Task: estimate the WC result for the (110) surface of GeSiC (I41md) (7.1 Å film).
Answer: electron affinity 4.7 eV

Q: What does PBEsol+DMFT give for Nb1 V5 (P2/m, #10)?
A: The maximum PM-phase persistent d-shell moment is 0.361 Bohr magnetons, the largest unscreened (instantaneous) d-shell local moment is 1.918 Bohr magnetons and the quasiparticle mass enhancement is 1.317.

Q: What does evGW@r²SCAN give for a molybdenum-on-silicon substitution in tribarium silicate (Ba3SiO5) (I4/mcm, #140) (substituted fraction x = 1/4)?
A: The calculated highest occupied to lowest unoccupied eigenvalue gap is 2.339 eV.

Q: What does HSE06 give for Ba2 O1 S5 Sn2 (I4/mmm, #139) (remark: doubtful)?
A: The N(E) within ~0.4 eV of E_F is 0.285 states/eV per atom.

Q: What does MACE-MPA-0 (machine-learned potential) give for an arsenic-on-selenium substitution in Ge2 S3 Se1 (Cm, #8) (substituted fraction x = 1/6) (remark: doubtful: it includes the strain energy of another functional's geometry)?
A: The substitutional energy is 1.0 eV.

Q: What does r²SCAN give for Ag1 In1 Sn3 (C2/m, #12)?
A: The volume per atom is 26 Å³/atom.

Q: What does r²SCAN give for Ca2 Ga6 La1(10-10) (P6/mmm, #191) (19.1 Å thin film)?
A: The work function is 4.1 eV.

Task: estimate the HSE06 result for the (100) surface of V8N (P42/mnm) (8.6 Å film).
Answer: calculated electronic band gap 0.0 eV

Task: estimate the r²SCAN result for Hg1 Mg2 Se5 Zn2 (R3m, #160).
Answer: electron effective mass m* 0.13 m₀

Q: What does MACE-MPA-0 (machine-learned potential) give for O1 Sc3 Zr1 (Cm, #8)?
A: The formation energy per atom is -1.2 eV/atom.

Task: estimate the r²SCAN result for Sc2MoMn (P4mm).
Answer: volume per atom 18 Å³/atom

Task: estimate the HSEsol result for the (101) surface of Zr5AlPb2 (I4/mcm) (12.3 Å film).
Answer: N(E) within ~0.2 eV of E_F 0.705 states/eV per atom

Task: estimate the PBEsol+D3(BJ) result for the (010) surface of sanguite (KCuCl3) (P21/c) (13.7 Å film) (remark: not the ground state; doubtful).
Answer: electron affinity 5.1 eV

Q: What does HSE12s give for a neutral aluminum vacancy defect (site 1 of 2) in Al1 Ga2 P3 (Cm, #8) (simulation box of 36 atoms)?
A: The calculated widest gap in the density of states around E_F is 1.107 eV, the M_tot per cell is 2.996 Bohr magnetons and the largest local magnetic moment (spin contribution) is 0.300 Bohr magnetons.

Q: What does vdW-DF3-opt1 give for a neutral zinc vacancy defect in Mg3 Sn1 Zn2 (P4/mmm, #123) (pure-element reservoirs, 54-atom supercell) (remark: doubtful: it includes the strain energy of another functional's geometry)?
A: The defect formation enthalpy ΔH_f is 0.3 eV.

Task: estimate the PET-OMat-S (machine-learned potential) result for the (11-20) surface of Fe2Co (P-6m2) (6.1 Å film).
Answer: surface energy per unit area 2.4 J m⁻²